Calculated properties

Q: What does HSE give for one N atom replacing one O atom in amorphous In-Ga-Zn oxide (In:Ga:Zn atomic ratio 10:1:1) (O site with Zn–O = 1.97 Å, In–O = 2.13, 2.21 Å and Ga–O = 2.15 Å before defect formation) (remark: a learned potential made the glass; not checked against measurements, and a related check on crystals missed; a single hole may be bound too weakly; one site in one model)?
A: The effective correlation energy U is 0.29 eV.

Task: estimate the HSE result for one N atom replacing one O atom in amorphous In-Ga-Zn oxide (In:Ga:Zn atomic ratio 3:2:1) (O site, d(O–Ga) = 1.98, 2.11 Å and d(O–In) = 2.12, 2.19 Å in the pristine structure) (remark: a learned potential made the glass; not checked against measurements, and a related check on crystals missed; a single hole may be bound too weakly; one site in one model).
Answer: effective correlation energy U 0.08 eV

Q: What does TASK give for an O vacancy near the interface of amorphous Al2O3 on amorphous SiO2 (0.6 Å into the amorphous Al2O3 from interface 1, at a site bonded to 1 Al + 1 Si) (remark: one site in one model; a lower structure may be missing; the same calculation in HSE06 missed its lab check)?
A: The effective correlation energy U (charge +1) is -0.89 eV.

Q: What does HISS give for a defect of charge +2 consisting of holes self-trapped as a peroxide in an amorphous oxide of indium, gallium and zinc in the atomic ratio 3:1:2 (on atoms within a few angstroms of one oxygen site at the valence band top, originally bonded to zinc atoms at 1.86, 1.92 and 1.96 Å) (remark: a learned potential made the glass; not checked against measurements, and a related check on crystals missed; a single hole may be bound too weakly; one site in one model)?
A: The effective correlation energy U is -0.44 eV.

Q: What does TASK give for near-interface oxygen vacancy in a-SiO2/a-InGaZnO4, structural model 2 (2-coordinated site (all Si) in amorphous SiO2, 4.4 Å away from interface 1) (remark: one site in one model; a nearby site is lower; a lower state of another sort isn't counted; not converged with the cell's size; the same calculation in HSE06 missed its lab check)?
A: The effective correlation energy U (charge +1) is -0.69 eV.

Q: What does DD-PBE0 give for oxygen interstitial in a-Ga2O3 (site that at defect charge 0 hosts a peroxo group, with two O–Ga bonds of 1.93 and 1.96 Å from one O and two of 2.03 and 2.12 Å from the other) (remark: a learned potential made the glass; not checked against measurements, and a related check on crystals missed; a single hole may be bound too weakly; one site in one model; a lower form of another sort isn't counted)?
A: The effective correlation energy U is -1.12 eV.

Task: estimate the TASK result for a Mo vacancy near the interface of h-BN on monolayer MoS2 (3.1 Å from interface 2 on the monolayer MoS2 side, 6-fold S-coordinated site) (remark: one site in one model; the carrier is trapped on other atoms nearby; not converged with the cell's size; a broken-symmetry spin state; the same calculation in HSE06 missed its lab check).
Answer: effective correlation energy U (charge +1) 0.41 eV, effective correlation energy U (charge 0) 0.79 eV, effective correlation energy U (charge -1) 0.74 eV and effective correlation energy U (charge -2) 0.92 eV

Q: What does HSE give for V_O near the m-HfO2(001)/a-SiO2 interface (1.7 Å into monoclinic HfO2 from interface 2, site bonded to 3 Hf) (remark: one site in one model; this method missed its lab check)?
A: The effective correlation energy U (charge 0) is 1.44 eV and the effective correlation energy U (charge -1) is -0.03 eV.